With r2SCAN with half a core hole, we obtain for an O atom (neighbours Ga at 1.86 Å (which has 4 O), Zn at 2.06 Å (5 O), In at 2.22 Å (6 O)) in amorphous InGaZnO4 cooled from the melt at 270 K/ps (quenched, defect-free, sample ID 7, 1 eV broadening applied, energy calibrant: measured ZnO peak) (remark: such values missed their lab check; a learned potential made the glass) an oxygen K-edge XAS onset (0.25 Mb cross-section threshold) of 531.60 eV, an O K-edge XAS centroid (528–548 eV) of 538.39 eV, an O K-edge XANES peak energy (peak 1 of 3) of 534.5 eV, an O K-edge photoabsorption peak location (no. 2 of 3) of 538.0 eV and an energy position of peak 3 of 3 in the O K-edge absorption spectrum of 544.0 eV.

With r2SCAN with half a core hole, we obtain for an O atom (of a hydroxyl; neighbours Ga at 1.87 Å (which has 4 O), Ga at 2.06 Å (5 O); H at 0.972 Å; 0.97 Å from the defect) at interstitial H (charge +1; as a hydroxyl; nearest metals Ga at 2.4 Å, Ga at 2.5 Å, Ga at 2.6 Å, Ga at 2.8 Å and Ga at 3.1 Å) in amorphous indium gallium oxide with an atomic In:Ga ratio of 1:5 (broadened by 1 eV, energy scale aligned to the experimental peak of ZnO) (remark: such values missed their lab check; a learned potential made the glass; includes a lasting rearrangement of the glass) an oxygen K-edge XAS onset (0.25 Mb cross-section threshold) of 534.58 eV, an O K-edge XAS centroid (528–548 eV) of 540.44 eV and an E_peak of the O K-edge absorption (single peak) of 539.7 eV.